Calculated properties

- zinc-blende GaAs (space group F-43m), W on Ga's site, net spin 2 μB at charge +1 and 1 μB at charge 0: r2SCAN meta-GGA (remark: the spin is unsure; such barriers missed their lab check, and real ones can be far lower) Marcus-theory energy barrier to electron capture, initial charge +1 0.07 eV, classical hole capture barrier at charge 0 from the configuration coordinate diagram 2.10 eV, Marcus barrier height for hole trapping at the defect with charge 0 1.85 eV
- alpha-quartz silicon dioxide (space group P3₂21, #154), N–H complex (N(O)–Hᵢ), net magnetization 1 μB (q = -1), 0 μB (q = -2), metastable geometry for q = -2: DD-r2SCAN (remark: one charge is never the lowest (negative U); the pair isn't bound at some charges; one vibration describes it poorly; from an extrapolated curve; such barriers missed their lab check, and real ones can be far lower) Marcus-theory energy barrier to electron capture, initial charge -1 0.05 eV, Marcus barrier height for hole trapping at the defect with charge -2 1.66 eV
- diamond cubic Si (space group Fd-3m), Al on Si's site next to In on Si's site, net spin 0 μB at charge 0 and 1 μB at charge -1: DD-r2SCAN (remark: such barriers missed their lab check, and real ones can be far lower) Marcus-theory energy barrier to electron capture, initial charge 0 0.21 eV, Marcus barrier height for hole trapping at the defect with charge -1 0.17 eV
- w-aluminum nitride, K substituting for Al, spin-polarized, total moment 1 μB at charge state -1 and 0 μB at charge state -2: r2SCAN meta-GGA (remark: other motions may carry the capture; the carrier moves to other atoms on the way, and a lower barrier may exist; such barriers missed their lab check, and real ones can be far lower) Marcus barrier height for hole trapping at the defect with charge -2 0.42 eV
- beta-gallium(III) oxide (space group C2/m, #12), Mo substituting for Ga, Ga site with O coordination number 6 and average bond distance 2.00 Å, supercell moment 1 μB for charge +2, 2 μB for charge +1: HSE06 hybrid DFT (remark: such barriers missed their lab check, and real ones can be far lower) Marcus-theory energy barrier to electron capture, initial charge +2 0.32 eV
- HZO (space group Pc, #7), Ag substituting for Hf, spin-polarized, total moment 1 μB at charge state 0 and 0 μB at charge state -1: DD-r2SCAN (remark: the host also self-traps holes; such barriers missed their lab check, and real ones can be far lower) Marcus barrier height for hole trapping at the defect with charge -1 0.03 eV
- magnesia (space group Fm-3m, #225), C substituting for O, spin-polarized, total moment 2 μB at charge state 0 and 1 μB at charge state -1: HSE06 hybrid DFT (remark: the carrier changes its orbital on the way; such barriers missed their lab check, and real ones can be far lower) Marcus-theory energy barrier to electron capture, initial charge 0 0.54 eV, Marcus barrier height for hole trapping at the defect with charge -1 1.33 eV
- θ-aluminum oxide (space group C2/m, #12), H interstitial, spin-polarized, total moment 1 μB at charge state 0 and 0 μB at charge state -1: HSE06 hybrid DFT (remark: one charge is never the lowest (negative U); such barriers missed their lab check, and real ones can be far lower) Marcus-theory energy barrier to electron capture, initial charge 0 0.08 eV, classical hole capture barrier at charge -1 from the configuration coordinate diagram 0.26 eV, Marcus barrier height for hole trapping at the defect with charge -1 0.07 eV
- hafnium orthosilicate (space group I4₁/amd, #141), N substituting for O, net magnetization 2 μB (q = +3), 1 μB (q = +2), metastable geometry for q = +2: HSE06 hybrid DFT (remark: one charge is never the lowest (negative U); the same atoms are lower as another defect; the spin is unsure; such barriers missed their lab check, and real ones can be far lower) Marcus-theory energy barrier to electron capture, initial charge +3 2.03 eV, classical hole capture barrier at charge +2 from the configuration coordinate diagram 0.00 eV, Marcus barrier height for hole trapping at the defect with charge +2 0.01 eV
- monoclinic hafnia, Sn–H complex (Sn(Hf)–Hᵢ), spin-polarized, total moment 0 μB at charge state +1 and 1 μB at charge state 0: r2SCAN meta-GGA (remark: one charge is never the lowest (negative U); the host also self-traps holes; from an extrapolated curve; such barriers missed their lab check, and real ones can be far lower) Marcus barrier height for hole trapping at the defect with charge 0 1.50 eV
- anatase titania, N substituting for O, net magnetization 1 μB (q = +2), 0 μB (q = +1), metastable geometry for q = +2: r2SCAN meta-GGA (remark: one charge is never the lowest (negative U); the host also self-traps holes; such barriers missed their lab check, and real ones can be far lower) Marcus barrier height for hole trapping at the defect with charge +1 0.06 eV
- monoclinic zirconium dioxide, Cl substituting for O, 3-fold Zr-coordinated O site, mean distance 2.09 Å, total magnetic moment 0 μB for q = +3 and 1 μB for q = +2, metastable configuration for q = +2: HSE06 hybrid DFT (remark: it has rearranged away from the named sites; the same atoms are lower as another defect; one charge is never the lowest (negative U); one vibration describes it poorly; the host also self-traps holes; from an extrapolated curve; such barriers missed their lab check, and real ones can be far lower) Marcus barrier height for hole trapping at the defect with charge +2 0.43 eV
- 4H-silicon carbide, Al–F complex (Al(Si)–Fᵢ), hexagonal Si site, spin moment 1 μB in charge state -1 and 0 μB in charge state -2: HSE06 hybrid DFT (remark: one charge is never the lowest (negative U); the pair isn't bound at some charges; from an extrapolated curve; such barriers missed their lab check, and real ones can be far lower) Marcus-theory energy barrier to electron capture, initial charge -1 0.38 eV, classical hole capture barrier at charge -2 from the configuration coordinate diagram 0.12 eV, Marcus barrier height for hole trapping at the defect with charge -2 0.01 eV
- hexagonal La2O3 (space group P-3m1), Ni on La's site, net spin 3 μB at charge 0 and 2 μB at charge -1: DD-r2SCAN (remark: such barriers missed their lab check, and real ones can be far lower) Marcus-theory energy barrier to electron capture, initial charge 0 1.23 eV
- α-gallium(III) nitride, S–vacancy complex (S(N)–V(N)), spin-polarized, total moment 0 μB at charge state +2 and 1 μB at charge state +1: DD-r2SCAN (remark: the pair isn't bound at some charges; such barriers missed their lab check, and real ones can be far lower) Marcus-theory energy barrier to electron capture, initial charge +2 0.04 eV, classical hole capture barrier at charge +1 from the configuration coordinate diagram 1.24 eV, Marcus barrier height for hole trapping at the defect with charge +1 1.06 eV
- hexagonal germania, B substituting for Ge, spin-polarized, total moment 1 μB at charge state 0 and 0 μB at charge state -1: DD-r2SCAN (remark: the carrier changes its orbital on the way; one vibration describes it poorly; such barriers missed their lab check, and real ones can be far lower) Marcus-theory energy barrier to electron capture, initial charge 0 0.68 eV
- β-silicon nitride, O–O complex (Oᵢ–Oᵢ), net magnetization 0 μB (q = 0), 1 μB (q = -1), metastable geometry for q = -1: HSE06 hybrid DFT (remark: a lower electronic state was found; other motions may carry the capture; such barriers missed their lab check, and real ones can be far lower) Marcus-theory energy barrier to electron capture, initial charge 0 0.95 eV
- 2H-molybdenum disulphide, S monovacancy, spin-polarized, total moment 0 μB at charge state 0 and 1 μB at charge state -1: DD-r2SCAN (remark: may be a broken-symmetry spin state; such barriers missed their lab check, and real ones can be far lower) Marcus-theory energy barrier to electron capture, initial charge 0 0.84 eV, classical hole capture barrier at charge -1 from the configuration coordinate diagram 2.26 eV, Marcus barrier height for hole trapping at the defect with charge -1 1.30 eV
- cubic yttria, Ni substituting for Y, 6-fold O-coordinated Y site, mean distance 2.28 Å, total magnetic moment 2 μB for q = -1 and 1 μB for q = -2, metastable configuration for q = -2: HISS (remark: a lower electronic state was found; a real capture probably passes through an excited state; one vibration describes it poorly; the host also self-traps holes; such barriers missed their lab check, and real ones can be far lower) Marcus barrier height for hole trapping at the defect with charge -2 1.64 eV
- antiferrodistortive STO, Ru substituting for Ti, spin-polarized, total moment 3 μB at charge state +1 and 2 μB at charge state 0: HISS (remark: depends on the cell's size; may include a distortion of the host itself; such barriers missed their lab check, and real ones can be far lower) Marcus-theory energy barrier to electron capture, initial charge +1 0.22 eV, classical hole capture barrier at charge 0 from the configuration coordinate diagram 0.38 eV, Marcus barrier height for hole trapping at the defect with charge 0 0.33 eV
- rutile stannic oxide (space group P4₂/mnm, #136), N substituting for O, spin-polarized, total moment 2 μB at charge state +3 and 1 μB at charge state +2: HSE06 hybrid DFT (remark: it has rearranged away from the named sites; one charge is never the lowest (negative U); such barriers missed their lab check, and real ones can be far lower) Marcus-theory energy barrier to electron capture, initial charge +3 0.06 eV, classical hole capture barrier at charge +2 from the configuration coordinate diagram 0.09 eV, Marcus barrier height for hole trapping at the defect with charge +2 0.09 eV
- zincblende boron arsenide, Ni substituting for B, spin-polarized, total moment 2 μB at charge state -1 and 1 μB at charge state -2: DD-r2SCAN (remark: such barriers missed their lab check, and real ones can be far lower) Marcus-theory energy barrier to electron capture, initial charge -1 0.01 eV